First-principles data

| formula | system | method | remark | result |
|---|---|---|---|---|
| CO on O-precovered Ru(0001) (11.8 O/nm²) | surface cell area 1.02 nm² | optB88-vdW//rev-vdW-DF2 | the same calculation in rev-vdW-DF2 missed its lab check on clean surfaces | adsorption energy (negative values indicate binding) -1.62 eV; weakening of adsorption relative to the clean surface (positive if weaker) 0.37 eV |
| amorphous InGaZnO4 of low density (5.24 g/cm³) | O atom (bonded to 2 In, 1 Ga and 1 Zn; to 2 In and 1 Ga without the defect; 2.85 Å from the defect) at an O vacancy holding one H (charge +1; as H on metal; the missing O was bonded to 2 Ga and 1 Zn; nearest metals Ga at 1.7 Å, Zn at 1.8 Å, Ga at 2.8 Å, Zn at 3.4 Å and Ga at 3.7 Å) | r2SCAN meta-GGA | such values missed their lab check; a learned potential made the glass; the structure isn't a minimum in HSE06; includes a lasting rearrangement of the glass | oxygen-17 quadrupolar coupling C_Q -2.50 MHz; η_Q 0.71 |